DFT results

formula	case	functional	remark	C-H distance in the transition state (breaking bond) [Å]	magnitude of the transition state's imaginary frequency (rigid slab) [cm-1]	net Bader charge on the adsorbate in the transition state [e]	zero-point correction to the forward barrier [eV]
reaction Ru(acac)2(CO)₂* → Ru(CH₃C(O)CHC(CH₂)O)(acac)(CO)₂* + H* on Ru(10-15) predosed with 5.9 Al per nm²	1.69 nm² cell, acac: acetylacetonate	rev-vdW-DF2	-	1.51	984	-3.35	-0.12
elementary step Ir(CH₂CHCH₂)₃* → Ir(CH₂CHCH₂)₂(CH₂CHCH)* + H* on CH₂CHCH₂-covered Ir(111) with 3.1 preadsorbed CH₂CHCH₂ per nm²	surface cell area 1.61 nm²	rev-vdW-DF2	the barrier may be far too high, as the path may not begin at the reactant's lowest pose	1.53	687	-0.24	-0.11
the reaction CH3CH(CH3)OH* → CH3C(CH3)OH* + H* on Mo(110) precovered with 1.1 PhMe per nm²	1.75 nm² cell	rev-vdW-DF2	-	1.51	1057	-0.41	-0.18
the reaction CH3OH* → CH2OH* + H* on Rh(111) precovered with 3.0 PF3 per nm²	1.01 nm² cell	rev-vdW-DF2	-	1.49	911	0.07	-0.16